Calculated properties

compound	functional	shortest W-W distance [Å]
the Σ19 (532)[-111] symmetric tilt grain boundary in bcc W	r²SCAN	2.53